crystal  symmetry  method  remark  energy of mixing from VB and MoB in the Pnma structure [meV/atom]
VMo3B4  Pm  DFT (LDA)  doubtful: it includes the strain energy of another functional's geometry  -11.06